Calculated properties

| Formula | Symmetry | System | Method | Work function [eV] | observed |
|---|---|---|---|---|---|
| Al (aluminum) | - | (001) surface, 6.0 Å slab | PBEsol | 4.42 | work function = 4.41 eV (fcc, (001) face) |
| NiAl₄(110) slab | I4/mmm | 7.8 Å slab | HSE06 | 4.56 | - |
| Pd₃AgZn(001) slab | C2/m | 21.1 Å slab | HSE06 | 4.34 | - |
| BaZnAl3 | I-4m2 | (100) surface, 13.4 Å film | r2SCAN+SOC | 3.50 | - |